GaSe, doped with 10^18.1 cm⁻³ Cd, grown at 900 °C with anion share 1; our DFT code (r2SCAN); log10 of the hole concentration in cm⁻³ 17.55; base-10 logarithm of the compensating charge per cubic centimeter 14.4; supersaturation in energy terms 0.0264 eV
orthorhombic InOF [Fddd]; r2SCAN+rVV10; E_f -2.36 eV/atom
(211)-oriented cubic BaMo₃B₃ surface [Pm3̄n]; r²SCAN (remark: perhaps lowered by a distortion); γ_surf 1.04 J/m²
(100)-oriented monoclinic La₂LuScO₆ surface [C2/m]; r²SCAN; γ_surf 1.26 J/m²
(100)-oriented tetragonal LaCoSi₃ surface [I4mm], spin-unpolarized; r²SCAN; γ_surf 1.26 J/m²
In2PAs on AlGa3Sb4 at +0% strain, cation first; HSE06 with PBE spin-orbit shift and PBE potential alignment (remark: positive if it keeps its carrier in the second material); valence-band offset ΔE_v 0.509 eV; CBO -0.782 eV
orthorhombic YPtZn [Pnma]; r²SCAN; mean atomic volume 19.4 Å³/atom
4H polytype of SiC containing 10^18.4 Al dopant atoms/cm³ after growth at 1500 °C with anion share 1; VASP (PBEsol with hybrid band edges); log10 of the hole concentration in cm⁻³ 16.17; base-10 logarithm of the compensating charge per cubic centimeter 14.03; supersaturation in energy terms -0.541 eV
orthorhombic TlVO₃ [Pbcm]; r²SCAN; E_f -2.10 eV/atom
Cr3B4 [Immm]; GGA-PBE; E_f -0.46 eV/atom [experiment: formation enthalpy = -281.2 kJ/mol, or -0.4163 eV/atom (orthorhombic, 298 K)]
KNa2Sc2O4F [R-3m]; BEEF-vdW; mass per unit volume 3.28 g/cc
O-bridged dimer of Br-terminated Si (left) and F-terminated Si(O) (right); VASP (PBE, half hole); O 1s core-level shift -0.78 eV; Si 2p binding energy shift of the left atom 1.60 eV
+2% strained, functionalized Si surface made up of Br-Si-Si-NH₂ dimers; GGA-PBE; energy cost of strain and steric crowding -0.03 eV per dimer; ionization energy 4.64 eV
monoclinic Ca₃Al₂As₄ [C2/c]; HSE; computed E_g^dir 1.73 eV
hexagonal Sc₂O₂S [P6₃/mmc]; r2SCAN+rVV10; computed band gap E_g 2.35 eV
monoclinic CuSe₂Cl [P2₁/c]; HSE; computed E_g^dir 1.64 eV [experiment: optical gap = 1.6 eV (single crystal, 298 K, spectral reflectance)]